First-principles data

LaGaO3/KTaO3 heterostructure (substrate: KTaO3(001)); a dielectric-dependent hybrid + SOC (remark: this method failed a lab check: barrier for electrons); conduction band step from the first layer to the second layer -1.75 eV
GaSb/In0.5625Al0.4375As0.5625Sb0.4375 on GaSb(001); HSE06 + SOC; conduction band step from the first layer to the second layer -0.189 eV; valence band step from the second layer to the first layer 0.496 eV; calculated band gap of the first layer 0.589 eV; calculated band gap of the second layer 0.896 eV
ZnS/ZnMgS (43.75% Zn) heterostructure (substrate: ZnS(001)); HSE06 + SOC; conduction band step from the first layer to the second layer 0.0868 eV; valence band step from the second layer to the first layer 0.472 eV; calculated band gap of the first layer 3.39 eV; calculated band gap of the second layer 3.95 eV
In0.0625Al0.5Ga0.4375As0.875P0.125/Al0.125Ga0.875As on AlAs0.75P0.25(001); HSE06 + SOC; conduction band step from the first layer to the second layer -0.166 eV; valence band step from the second layer to the first layer -0.258 eV; calculated band gap of the first layer 1.90 eV; calculated band gap of the second layer 1.47 eV
CdSe0.5Te0.5/In0.5Ga0.5Sb on In0.5Ga0.5Sb(110); HSE06 + SOC (remark: this method failed a lab check: barrier for electrons); conduction band step from the first layer to the second layer 0.0508 eV
GaP/AlP heterostructure (substrate: AlAs0.4375P0.5625(001)); HSE06 + SOC; conduction band step from the first layer to the second layer -0.435 eV; valence band step from the second layer to the first layer 0.629 eV; calculated band gap of the first layer 1.88 eV; calculated band gap of the second layer 2.08 eV; vs experiment: the interface of AlP with GaP (zincblende): valence band offset = 0.55 eV (GaP's edge is the higher)
In0.25Al0.75N/In0.125Al0.875N on GaN(0001); HSE06 + SOC; conduction band step from the first layer to the second layer 0.570 eV; calculated band gap of the first layer 3.57 eV; calculated band gap of the second layer 4.34 eV
InAlAs (43.75% In)/In0.3125Al0.5625Ga0.125As heterostructure (substrate: InP(001)); HSE06 + SOC; conduction band step from the first layer to the second layer 0.00775 eV; valence band step from the second layer to the first layer -0.0590 eV; calculated band gap of the first layer 1.53 eV; calculated band gap of the second layer 1.48 eV
InGaAs (75% In)/InAlAs (50% In) heterostructure (substrate: In0.5Al0.5As(001)); HSE06 + SOC; conduction band step from the first layer to the second layer 0.645 eV; valence band step from the second layer to the first layer 0.349 eV; calculated band gap of the first layer 0.450 eV; calculated band gap of the second layer 1.44 eV
Ba0.5Sr0.5HfO3/Sr0.5Pb0.5HfO3 heterostructure (substrate: Sr0.5Pb0.5HfO3(001)); a dielectric-dependent hybrid + SOC (remark: this method failed a lab check: barrier for electrons); conduction band step from the first layer to the second layer -0.494 eV
ZnSeTe (31.25% Te)/Hg0.0625Zn0.9375S0.4375Se0.375Te0.1875 heterostructure (substrate: ZnSe(001)); HSE06 + SOC; conduction band step from the first layer to the second layer -0.152 eV; valence band step from the second layer to the first layer 0.381 eV; calculated band gap of the first layer 1.83 eV; calculated band gap of the second layer 2.06 eV
Ge/Si0.5Ge0.5 on Si0.5Ge0.5(001); HSE06 + SOC; conduction band step from the first layer to the second layer -0.238 eV; valence band step from the second layer to the first layer 0.525 eV; calculated band gap of the first layer 0.681 eV; calculated band gap of the second layer 0.968 eV
AlGaP (68.75% Al)/AlGaP (37.5% Al) heterostructure (substrate: GaP(001)); HSE06 + SOC; conduction band step from the first layer to the second layer 0.194 eV; valence band step from the second layer to the first layer -0.182 eV; calculated band gap of the first layer 2.20 eV; calculated band gap of the second layer 2.21 eV
AlAs/GaAs0.625Sb0.375 on GaAs(001); HSE06 + SOC; conduction band step from the first layer to the second layer 0.0407 eV; valence band step from the second layer to the first layer -1.15 eV; calculated band gap of the first layer 1.97 eV; calculated band gap of the second layer 0.859 eV
InAlN (18.75% In)/GaN heterostructure (substrate: ZnO(0001)); HSE06 + SOC; conduction band step from the first layer to the second layer -0.398 eV; calculated band gap of the first layer 3.67 eV; calculated band gap of the second layer 3.04 eV
GeSn (12.5% Sn)/Si0.15625Ge0.71875Sn0.125 heterostructure (substrate: Ge0.9Sn0.1(001)); HSE06 + SOC; conduction band step from the first layer to the second layer 0.228 eV; valence band step from the second layer to the first layer 0.114 eV; calculated band gap of the first layer 0.280 eV
InAsP (68.75% P)/InP heterostructure (substrate: InP(001)); HSE06 + SOC; conduction band step from the first layer to the second layer 0.148 eV; valence band step from the second layer to the first layer 0.216 eV; calculated band gap of the first layer 1.02 eV; calculated band gap of the second layer 1.38 eV
NaTaO3/Ba0.5Pb0.5Hf0.25Ge0.75O3 heterostructure (substrate: LaGaO3(001)); a dielectric-dependent hybrid + SOC (remark: this method failed a lab check: barrier for electrons); conduction band step from the first layer to the second layer -0.143 eV
PbTiO3/Ba0.5Pb0.5TiO3 heterostructure (substrate: Ba0.5Pb0.5TiO3(001)); a dielectric-dependent hybrid + SOC (remark: this method failed a lab check: barrier for electrons); conduction band step from the first layer to the second layer -0.0347 eV
CdS/ZnSeTe (50% Te) heterostructure (substrate: ZnSe0.5Te0.5(001)); HSE06 + SOC; conduction band step from the first layer to the second layer 0.945 eV; valence band step from the second layer to the first layer -1.15 eV; calculated band gap of the first layer 2.11 eV; calculated band gap of the second layer 1.90 eV
LaAl0.25In0.75O3/CaZr0.25Ti0.75O3 heterostructure (substrate: K0.5Ag0.5NbO3(001)); a dielectric-dependent hybrid + SOC (remark: this method failed a lab check: barrier for electrons); conduction band step from the first layer to the second layer -1.76 eV
InGaN (12.5% In)/InAlN (37.5% In) heterostructure (substrate: ZnO(10−10)); HSE06 + SOC; conduction band step from the first layer to the second layer 0.0381 eV; calculated band gap of the first layer 2.75 eV; calculated band gap of the second layer 2.91 eV
GaAsP (12.5% P)/InGaP (37.5% In) heterostructure (substrate: In0.375Ga0.625P(001)); HSE06 + SOC; conduction band step from the first layer to the second layer 0.136 eV; valence band step from the second layer to the first layer 0.437 eV; calculated band gap of the first layer 1.48 eV; calculated band gap of the second layer 2.06 eV
β-(Al0.375Ga0.625)2O3/β-(Al0.625Ga0.375)2O3 heterostructure (substrate: β-(Al0.375Ga0.625)2O3(010)); a dielectric-dependent hybrid + SOC; conduction band step from the first layer to the second layer 0.543 eV; calculated band gap of the first layer 5.97 eV; calculated band gap of the second layer 6.59 eV